DFT results

Within a learned potential, on slabs that it relaxed and DFT didn't, Cu2HgSnTe4 in I-42m is found to have a mean surface energy γ of the equilibrium morphology (slabs relaxed by ML force field, not by DFT) of 0.46 J/m2, a Wulff area fraction of the main facet family from slabs relaxed with a machine-learning potential but not with DFT of 24 %, an equilibrium crystal shape (ECS) flatness (slabs relaxed by ML potential, not DFT) of 1.21, an equilibrium morphology elongation (slabs optimised with an ML potential, not with DFT) of 1 and a sphericity Ψ of the Wulff construction from slabs optimized with a machine-learned interatomic potential and not with DFT of 0.96.